Computed values

Cd₂Zn₂Se₃Te [Pmm2] | PBE (remark: doubtful) | orientationally averaged effective hole mass (harmonic average) 0.157 m_e
SnSi₃O₈ [C2/m], C2/m-type ordering | r²SCAN | energy relative to the ordered P2/m structure -8.485 meV atom⁻¹
body-centered cubic potassium, at 4 gigapascals | r²SCAN | average DOS within approximately ±0.2 eV of the Fermi level 0.630 states/eV per atom | average vF 8.504 10⁵ m/s | ħω_p (directional average) 4.924 eV | ⟨ρλ⟩ (orientational average) 16.74 10⁻¹⁶ Ω m²; vs experimental value: K (Im-3m) at ambient pressure: plasma energy = 3.9 eV
lithium tellurite (Li₂TeO₃) [Cc] | LDA | conduction-band effective mass 0.91 m_e
Cd₂MgMoO₆ [I4/m] | HSE06@PBE | calculated band-gap energy 3.2 eV
TaW₅N₆ [Pm] | PET-OMat-S (machine-learned potential) | shear modulus (VRH average) 146.9 GPa | Young's modulus E in the Hill approximation 387.6 GPa | νH 0.320 | longitudinal wave speed cL in a polycrystal 5.953 km s⁻¹ | transverse acoustic velocity vT in polycrystalline form 3.065 km s⁻¹ | Debye temperature from elastic constants 466.9 K
SnSSe [P21/m], -0.8% biaxial strain in the (100) plane | PBE+D3(BJ) | mean atomic volume 24 Å3/atom
GaSbBr6, sheet, +6% biaxial strain in its plane | PBE | electron affinity χ 4.7 eV
Hg₇S₄Se₃ [R3m] | PET-MAD-S 1.6+D3(BJ) (machine-learned potential) | ΔEf -0.3 eV/atom
LiZnVF₆ [P4₂nm] | PBE+U | largest atomic spin magnetic moment 1.900 μB
Cs2Sn2Br3I3 [Cmmm] | r²SCAN | mean atomic volume 44 Å3/atom
Ca₂InN [Cmcm] | PET-MAD-S 1.6 (machine-learned potential) | ΔEf -0.8 eV/atom
MgPt₃N₃F₃ [Pm], -2% equibiaxial strain in (001) | PBE | mean atomic volume 14 Å3/atom
AuIn [P4/mmm] | PBE | density 12.07 g/cm3 | mean nearest-neighbour distance 2.891 angstrom | unit cell dimension a 3.853 angstrom | c-axis lattice parameter 2.891 angstrom | average distance from the Au site to its 12 nearest neighbors 3.180 angstrom
Ni₂Pt₂GeSi₃ [Pm] | PBE | mean atomic volume 14 Å3/atom
Cs₂ClI [R3̄m] | LDA | mean atomic volume 45 Å3/atom
β-gold monoselenide, C2/m starting geometry (form 1) | PBE+D3(BJ) | average DOS within approximately ±0.2 eV of the Fermi level 0.188 states/eV per atom
PbZnSSe [R3m] | PBE | softest optical mode frequency at q = 0 (negative if unstable) 39.16 cm^-1 | orientationally averaged electronic relative permittivity εr,∞ 8.763 | long-wavelength refractive index n∞ averaged over polarisation directions 2.960
Ta₅MoC₃N₃ [Imm2] | PBEsol | density 13.02 g/cm3 | mean nearest-neighbour distance 2.076 angstrom | unit cell dimension a 5.800 angstrom | lattice constant b 9.063 angstrom | c-axis lattice parameter 5.235 angstrom | average distance from the Mo site to its 3 nearest neighbors 2.028 angstrom
GeSi₂ [Imma], at 3 gigapascals | PBE0@PBE | calculated band-gap energy 1.6 eV
Fe₂PtPd [Pmm2], spin-unpolarized | r²SCAN | average DOS within approximately ±0.4 eV of the Fermi level 1.782 states/eV per atom
MgZr2O5 [Cmcm] | GLLB-SC | conduction-band effective mass 1.90 m_e
In₄GaSb₅ [R3m] | LDA | calculated band-gap energy 0.0 eV; vs experimental value: Ga0.2In0.8Sb (alloy, F-43m): band gap = 0.23 eV (polycrystal, 300 K, electrical and optical)
AgBiPCl [Pmn2₁], ε = +1.5% along [100], all other strain components zero | PBE+D3(BJ) | E_strain 1.218 meV atom⁻¹ | uniaxial normal stress (compression negative) 1.102 GPa